Crystal & Case & Theory & Remark & Result \\
\hline
gallium zinc oxide (amorphous, 1 Ga per 5 Zn) & Zn atom (bonded to 4 O at 1.98 to 2.08 Å), defect-free quenched configuration #6 & r2SCAN with semicore states & such values missed their lab check; a learned potential made the glass & ⁶⁷Zn C_Q -14.4 MHz \\
amorphous In-Ga-Zn oxide (In:Ga:Zn = 1:1:2) & Zn atom (bonded to 4 O at 1.90 to 2.00 Å), defect-free, quenched sample 8 & LAK on r2SCAN geometries & such values missed their lab check; a learned potential made the glass & ⁶⁷Zn C_Q -10.7 MHz \\
a-In–Ga–Zn–O with cation ratio In:Ga:Zn = 5:1:6 & Zn atom (bonded to 4 O; to 5 O without the defect; 2.68 Å from the defect) at an O vacancy with one H 2.7 Å away (charge -1; as H on metal; the missing O was bonded to 2 In and 2 Zn; the metals nearest to the vacant site are In at 1.7 Å, Zn at 1.9 Å, In at 2.0 Å, Zn at 2.7 Å and Ga at 3.6 Å) & r2SCAN meta-GGA & such values missed their lab check; a learned potential made the glass; it may ionize in a larger cell; metals trap two of the electrons, and in HSE06 such forms are almost never as stable as charge +1 & ⁶⁷Zn C_Q -18.7 MHz; asymmetry parameter of the nuclear quadrupole interaction 0.37 \\
a-InGaZnO₄ (cooling rate 270 K/ps) & Zn atom (bonded to 3 O; to 4 O without the defect; 1.91 Å from the defect) at an O vacancy with one H 4.6 Å away (charge +1; as H on metal; the missing O was bonded to 1 In and 3 Zn; the metals nearest to the vacant site are Zn at 1.9 Å, Zn at 2.3 Å, In at 2.6 Å, Zn at 2.9 Å and Ga at 3.2 Å) & r2SCAN meta-GGA & such values missed their lab check; a learned potential made the glass; includes a lasting rearrangement of the glass & ⁶⁷Zn C_Q 50.4 MHz; asymmetry parameter of the nuclear quadrupole interaction 0.34 \\
amorphous In-Ga-Zn oxide (In:Ga:Zn = 4:1:1) & Zn atom (bonded to 4 O; 2.96 Å from the defect) at an O vacancy (charge +2; the missing O was bonded to 2 In and 1 Ga; nearest metals Ga at 2.2 Å, In at 2.3 Å, In at 2.4 Å, Zn at 3.0 Å and In at 3.0 Å) & HSE06 on r2SCAN geometries & such values missed their lab check; a learned potential made the glass; includes a lasting rearrangement of the glass & ⁶⁷Zn C_Q 28.5 MHz \\
gallium zinc oxide (amorphous, 2 Ga per 1 Zn) & Zn atom (neighbours O at 1.89, 1.96, 1.98 and 2.05 Å; nearest metal Ga at 2.98 Å; 2.34 Å from the defect) at interstitial H (charge +1; as a hydroxyl; nearest metals Zn at 2.3 Å, Ga at 2.4 Å, Zn at 2.5 Å, Ga at 2.7 Å and Ga at 3.2 Å) & HSE06 on r2SCAN geometries & such values missed their lab check; a learned potential made the glass; includes a lasting rearrangement of the glass; the sign means little, as η is near 1 & ⁶⁷Zn C_Q -24.4 MHz; asymmetry parameter of the nuclear quadrupole interaction 0.96 \\
a-In–Ga–Zn–O with cation ratio In:Ga:Zn = 1:3:6 & Zn atom (bonded to 3 O; 3.03 Å from the defect) at an O vacancy holding two H (charge +2; as one H on metal and a hydroxyl; the missing O was bonded to 2 Ga and 1 Zn; nearest metals Ga at 1.8 Å, Ga at 1.9 Å, Zn at 2.6 Å, Zn at 3.2 Å and Ga at 3.4 Å) & HSE06 on r2SCAN geometries & such values missed their lab check; a learned potential made the glass & ⁶⁷Zn C_Q 53.8 MHz \\
amorphous In-Zn oxide (In:Zn = 5:1) & Zn atom (bonded to 4 O; 3.07 Å from the defect) at interstitial H (charge -1; as H on metal; nearest metals Zn at 1.7 Å, In at 2.2 Å, In at 2.4 Å, Zn at 3.1 Å and In at 3.1 Å) & LAK on r2SCAN geometries & such values missed their lab check; a learned potential made the glass; usually not the lowest form at this charge; includes a lasting rearrangement of the glass & ⁶⁷Zn C_Q 28.0 MHz \\
indium zinc oxide (amorphous, 1 In per 2 Zn) & Zn atom (bonded to 4 O; 2.27 Å from the defect) at interstitial H (charge +1; as a hydroxyl; nearest metals Zn at 2.3 Å, In at 2.7 Å, Zn at 2.8 Å, In at 2.9 Å and Zn at 3.0 Å) & LAK on r2SCAN geometries & such values missed their lab check; a learned potential made the glass; includes a lasting rearrangement of the glass & ⁶⁷Zn C_Q -24.0 MHz \\
indium zinc oxide (amorphous, 2 In per 1 Zn) & Zn atom (bonded to 5 O at 1.95 to 2.39 Å), defect-free quenched configuration #5 & r2SCAN with semicore states & such values missed their lab check; a learned potential made the glass & ⁶⁷Zn C_Q -36.0 MHz \\
gallium zinc oxide (amorphous, 1 Ga per 2 Zn) & Zn atom (bonded to 4 O; 3.43 Å from the defect) at interstitial H (charge -1; as H on metal; nearest metals Zn at 1.6 Å, Zn at 1.7 Å, Zn at 2.0 Å, Zn at 2.7 Å and Zn at 3.4 Å) & HSE06 on r2SCAN geometries & such values missed their lab check; a learned potential made the glass; usually not the lowest form at this charge & ⁶⁷Zn C_Q 20.9 MHz \\
a-In–Ga–Zn–O with cation ratio In:Ga:Zn = 1:4:1 & Zn atom (bonded to 4 O; 2.38 Å from the defect) at interstitial H (charge +1; as a hydroxyl; nearest metals Zn at 2.4 Å, Ga at 2.5 Å, Ga at 2.5 Å, In at 2.7 Å and In at 2.8 Å) & r2SCAN meta-GGA & such values missed their lab check; a learned potential made the glass & ⁶⁷Zn C_Q -15.0 MHz; asymmetry parameter of the nuclear quadrupole interaction 0.43 \\